Task: estimate the DFT (PBEsol) result for diffusion of the Al vacancy along the coincidence interface of NiAl(110) with O-terminated α-quartz SiO2(0001) (domain-matched at 15:8 surface unit cells, 30° twist, SiO₂ carrying strains of 2.9% and 0.8%) (remark: the same calculation in r2SCAN missed its lab check; an idealized interface).
Answer: activation energy for migration along [001] 2.58 eV, activation energy for migration along [11̄0] 2.87 eV, minimum migration barrier over directions, relative to the bulk value 0.68 eV and migration barrier in the easiest direction minus the bulk's, plus the segregation energy -0.54 eV

Q: What does RPBE on r²SCAN geometries give for Fe migration by the vacancy mechanism in RhAl (space group Pm-3m) (on Al's site, paired with a vacancy of Al) (remark: not checked against measurements; activation energies built on it missed their lab check)?
A: The activation energy for migration in three dimensions is 2.36 eV and the highest transition-state energy among the impurity hops, referenced to the ground-state impurity–vacancy complex is 2.36 eV.

Task: estimate the DFT (r2SCAN) result for diffusion of the pair of substitutional Sn and a vacancy on Si sites along the (211) twin boundary in C11b WSi2 (remark: not checked against measurements).
Answer: activation energy for migration along [12̄0] 2.27 eV, activation energy for migration along [215̄] 2.27 eV and minimum migration barrier over directions, relative to the bulk value 1.33 eV

Q: What does DFT (r2SCAN) give for V migration by the interstitial mechanism in ZrSi2 (space group Cmcm) (axes c < a < b) (remark: not checked against measurements)?
A: The migration barrier within the (010) plane is 3.05 eV, the upper bound on the migration barrier for three-dimensional diffusion is 5.74 eV and the formation energy of the highest transition state for V migration, referenced to bulk V is 3.82 eV.

Q: What does RPBE on r²SCAN geometries give for V migration by the interstitial mechanism in Ti2N (space group P42/mnm) (remark: not checked against measurements)?
A: The Em along [001] is 0.31 eV, the activation energy for migration in three dimensions is 1.28 eV and the formation energy of the highest transition state for V migration, referenced to bulk V is 4.96 eV.

Task: estimate the DFT (r2SCAN) result for indium hopping between interstitial positions in niobium disilicide (space group P6₂22) (remark: not checked against measurements).
Answer: Em along [001] 2.01 eV, activation energy for migration in three dimensions 2.23 eV and formation energy of the highest transition state for In migration, referenced to bulk In 6.69 eV

Q: What does RPBE on r²SCAN geometries give for gold diffusing by the vacancy mechanism in Ta₂AlC (space group P6₃/mmc) (occupying the Al lattice site, associated with a missing Al atom) (remark: not checked against measurements; activation energies built on it missed their lab check)?
A: The migration barrier within the (001) plane is 0.61 eV and the highest transition-state energy among the impurity hops, referenced to the ground-state impurity–vacancy complex is 0.44 eV.

Q: What does DFT (r2SCAN) give for ruthenium hopping between interstitial positions in anatase titania (path: the lowest for long-range travel, charge +4) (remark: not checked against measurements)?
A: The migration energy barrier is 1.47 eV.

Task: estimate the DFT (r2SCAN) result for platinum diffusing by the vacancy mechanism in tantalum diboride (space group P6/mmm) (occupying the Ta lattice site, associated with a missing Ta atom) (remark: not checked against measurements; the ideal crystal is unstable in this method; activation energies built on it missed their lab check).
Answer: migration barrier within the (001) plane 5.18 eV, upper bound on the migration barrier for three-dimensional diffusion 7.58 eV and highest transition-state energy among the impurity hops, referenced to the ground-state impurity–vacancy complex 5.18 eV

Task: estimate the DFT (r2SCAN) result for diffusion of the interstitial O along the coincidence interface of RuAl(110) with N-terminated TiN(111) (domain-matched at 13:21 surface unit cells, 11.3° twist, TiN carrying strains of 1.7% and -1.2%) (remark: this method missed its lab check; an idealized interface; metastable, as the host can rebuild around the defect).
Answer: activation energy for migration along [001] 1.75 eV, activation energy for migration along [11̄0] 1.75 eV, minimum migration barrier over directions, relative to the bulk value 0.16 eV and migration barrier in the easiest direction minus the bulk's, plus the segregation energy -0.45 eV

Q: What does DFT (PBEsol) give for diffusion of the pair of substitutional Al and a vacancy on Si sites along the (110) twin boundary in MnP-type NiSi (remark: not checked against measurements)?
A: The activation energy for migration along [001] is 1.83 eV, the activation energy for migration along [11̄0] is 1.83 eV, the minimum migration barrier over directions, relative to the bulk value is 0.30 eV and the migration barrier in the easiest direction minus the bulk's, plus the segregation energy is -0.69 eV.

Task: estimate the DFT (r2SCAN) result for gold diffusing by the vacancy mechanism in iridium monosilicide (space group Pnma) (Si-site species + V_Si pair, cell setting with b < a < c) (remark: not checked against measurements; activation energies built on it missed their lab check).
Answer: Em along [010] 1.07 eV, upper bound on the migration barrier for three-dimensional diffusion 2.17 eV and highest transition-state energy among the impurity hops, referenced to the ground-state impurity–vacancy complex 0.35 eV

Q: What does optB86b-vdW on r²SCAN geometries give for antimony diffusing by the vacancy mechanism in diniobium nitride (space group P3̄1m) (occupying the Nb lattice site, associated with a missing Nb atom) (remark: not checked against measurements; activation energies built on it missed their lab check)?
A: The migration barrier within the (001) plane is 3.99 eV, the upper bound on the migration barrier for three-dimensional diffusion is 4.30 eV and the highest transition-state energy among the impurity hops, referenced to the ground-state impurity–vacancy complex is 4.02 eV.

Q: What does PBEsol on r²SCAN geometries give for rhodium hopping between interstitial positions in TiTaN₂ (space group I4₁/amd) (alloy with ordered site occupancies) (remark: not checked against measurements)?
A: The Em along [100] is 0.79 eV, the activation energy for migration in three dimensions is 0.89 eV and the formation energy of the highest transition state for Rh migration, referenced to bulk Rh is 8.95 eV.

Task: estimate the DFT (PBEsol) result for antimony hopping between interstitial positions in cubic boron arsenide (space group F4̄3m) (path: the lowest for long-range travel, charge +1) (remark: not checked against measurements).
Answer: migration energy barrier 2.75 eV, ΔVm (> 0 if the migration barrier rises under compression) -2.9 Å3, lowest slope of migration energy vs. tensile biaxial strain in the (001) plane among hop orientations -34 meV/%, strain derivative of the migration barrier for biaxial strain in the (001) plane (tensile positive), maximum over orientations 139 meV/%, lowest (signed) strain coefficient of the migration energy among orientations, under uniaxial tension along [110] -96 meV/% and (∂Em/∂ε)_max over orientations, uniaxial stress along [110], tension positive 129 meV/%

Q: What does DFT (r2SCAN) give for osmium hopping between interstitial positions in cobalt disilicide (space group Fm3̄m) (remark: not checked against measurements)?
A: The activation energy for migration in three dimensions is 2.67 eV and the formation energy of the highest transition state for Os migration, referenced to bulk Os is 3.07 eV.

Task: estimate the hybrid DFT (HSE06) result for Ca migration by the vacancy mechanism in cubic Y2O3 (space group Ia-3) (path: the lowest for long-range travel, on Y's site, paired with a vacancy of Y, charge -4) (remark: the pair may not be bound; not checked against measurements).
Answer: migration energy barrier 2.68 eV

Q: What does optB86b-vdW on r²SCAN geometries give for antimony diffusing by the vacancy mechanism in zirconium mononitride (space group Fm3̄m) (occupying the Zr lattice site, associated with a missing Zr atom) (remark: not checked against measurements; activation energies built on it missed their lab check)?
A: The activation energy for migration in three dimensions is 4.11 eV and the highest transition-state energy among the impurity hops, referenced to the ground-state impurity–vacancy complex is 1.62 eV.

Q: What does DFT (PBEsol) give for diffusion of the interstitial B in bulk CsCl-type RuAl (remark: not checked against measurements)?
A: The activation energy for migration is 1.37 eV.

Task: estimate the RPBE on r²SCAN geometries result for tantalum hopping between interstitial positions in hafnium monocarbide (space group Fm3̄m) (remark: not checked against measurements).
Answer: activation energy for migration in three dimensions 1.61 eV and formation energy of the highest transition state for Ta migration, referenced to bulk Ta 11.06 eV

Task: estimate the DFT (r2SCAN) result for ruthenium hopping between interstitial positions in Ta₄N₃ (space group I4/mmm) (vacancy-ordered B1 superstructure) (remark: not checked against measurements; the ideal crystal is unstable in this method; a lower path may be missing).
Answer: migration barrier within the (001) plane 2.91 eV, activation energy for migration in three dimensions 3.24 eV and formation energy of the highest transition state for Ru migration, referenced to bulk Ru 8.96 eV

Q: What does DFT (PBEsol) give for diffusion of the pair of substitutional Si and a vacancy on Al sites in bulk Al3Sc (remark: the same calculation in r2SCAN missed its lab check)?
A: The activation energy for migration is 1.06 eV.

Q: What does RPBE on r²SCAN geometries give for yttrium diffusing by the vacancy mechanism in tantalum disilicide (space group P6₂22) (occupying the Ta lattice site, associated with a missing Ta atom) (remark: not checked against measurements; an upper bound; activation energies built on it missed their lab check)?
A: The Em along [001] is 5.49 eV, the upper bound on the migration barrier for three-dimensional diffusion is 5.50 eV and the highest transition-state energy among the impurity hops, referenced to the ground-state impurity–vacancy complex is 4.77 eV.

Task: estimate the DFT (r2SCAN) result for Au migration by the vacancy mechanism in Zr (space group P63/mmc) (on Zr's site, paired with a vacancy of Zr) (remark: not checked against measurements).
Answer: migration barrier within the (001) plane 0.91 eV, upper bound on the migration barrier for three-dimensional diffusion 1.05 eV, highest transition-state energy among the impurity hops, referenced to the ground-state impurity–vacancy complex 0.91 eV and solute–vacancy binding energy (positive = attractive) 0.15 eV